Q: What does PBE0 give for an Oᵢ center in HfO₂ in Pca2₁, No. 29 (remark: the host may rearrange around O_i(+2))?
A: The metastable ε(+2/+1) − E_v is 1.48 eV.